Q: What does HSE give for Na6O2S (space group P-31m)?
A: The calculated bandgap energy is 2.21 eV.

Task: estimate the r2SCAN+D3(BJ) result for zincblende magnesium selenide (+1.2% biaxial strain in the (111) plane) (remark: without LO-TO splitting).
Answer: highest phonon wavenumber at q = 0 (without LO–TO splitting) 274 1/cm